Q: What does r²SCAN and r²SCAN+rVV10 give for monoclinic In₂GaAlTe₄ (C2)?
A: The optical dielectric constant is 14.9, the phonon contribution to the static permittivity is 8.69, the optical refractive index is 3.86, the birefringence Δn is 1.237, the reflectance R (hν < E$_g$) is 0.347 and the electronic polarizability α$_e$ is 51.0 Å³ per formula unit.

Task: estimate the HSE06 result for HfLa$_2$O$_5$ (Pnma, No. 62).
Answer: optical dielectric constant 3.67, optical refractive index 1.92, birefringence Δn 0.025, reflectance R (hν < E$_g$) 0.099 and electronic polarizability α$_e$ 14.8 Å³ per formula unit

Task: estimate the HSE06 result for CuCaO$_2$ (P4/mmm, No. 123).
Answer: optical dielectric constant 4.93, optical refractive index 2.22, birefringence Δn 0.434, reflectance R (hν < E$_g$) 0.144 and electronic polarizability α$_e$ 6.30 Å³ per formula unit

Task: estimate the PBEsol+U result for spinel CoCr2O4 (Fd-3m).
Answer: optical dielectric constant 6.08, phonon contribution to the static permittivity 5.14, optical refractive index 2.47, birefringence Δn 0.000, reflectance R (hν < E$_g$) 0.179 and electronic polarizability α$_e$ 10.8 Å³ per formula unit

Task: estimate the r²SCAN result for PdB$_2$O$_4$ (I$\bar{4}$2d, No. 122).
Answer: optical dielectric constant 4.16, phonon contribution to the static permittivity 2.24, optical refractive index 2.04, birefringence Δn 0.062, reflectance R (hν < E$_g$) 0.117 and electronic polarizability α$_e$ 7.96 Å³ per formula unit

Measurements on V2O5 (Pmmn) find an electronic permittivity of 4 and a refractive index of 2.42.
Task: estimate the HSE06 result for V$_2$O$_5$ (vanadium pentoxide) (C2/m, No. 12).
Answer: optical dielectric constant 4.55, optical refractive index 2.13, birefringence Δn 0.408, reflectance R (hν < E$_g$) 0.131 and electronic polarizability α$_e$ 11.6 Å³ per formula unit

Q: What does r²SCAN+U and HSE06 give for FeCo$_3$S$_4$ (P$\bar{4}$3m, No. 215)?
A: The optical dielectric constant is 6.88, the phonon contribution to the static permittivity is 2.91, the optical refractive index is 2.62, the birefringence Δn is 0.209, the reflectance R (hν < E$_g$) is 0.201 and the electronic polarizability α$_e$ is 26.1 Å³ per formula unit.

Q: What does r²SCAN and r²SCAN+rVV10 give for InLaBaS$_4$ (P2$_1$/m, No. 11) (remark: has imaginary modes)?
A: The optical dielectric constant is 5.31, the optical refractive index is 2.31, the birefringence Δn is 0.097, the reflectance R (hν < E$_g$) is 0.156, the electronic polarizability α$_e$ is 27.0 Å³ per formula unit and the max. polar LO freq. is 381 1/cm.

In experiments on InSb (F-43m), the electronic permittivity is 15.7 (optical dielectric constant) and the refractive index is 3.96 (below the gap).
Q: What does HSE06 give for wurtzite indium antimonide?
A: The optical dielectric constant is 13.1, the optical refractive index is 3.62, the birefringence Δn is 0.062, the reflectance R (hν < E$_g$) is 0.322 and the electronic polarizability α$_e$ is 13.3 Å³ per formula unit.

Q: What does HSE06 give for Ta$_2$Mg$_3$O$_8$ (Cmce, No. 64)?
A: The optical dielectric constant is 3.19, the optical refractive index is 1.79, the birefringence Δn is 0.010, the reflectance R (hν < E$_g$) is 0.080 and the electronic polarizability α$_e$ is 15.7 Å³ per formula unit.

Q: What does HSE06 give for Ag$_2$GeS$_3$ (Imm2, No. 44)?
A: The optical dielectric constant is 6.58, the optical refractive index is 2.57, the birefringence Δn is 0.057, the reflectance R (hν < E$_g$) is 0.193 and the electronic polarizability α$_e$ is 20.7 Å³ per formula unit.

Task: estimate the HSE06 result for RbCaSb (P4/nmm).
Answer: optical dielectric constant 5.42, optical refractive index 2.33, birefringence Δn 0.150, reflectance R (hν < E$_g$) 0.159 and electronic polarizability α$_e$ 17.2 Å³ per formula unit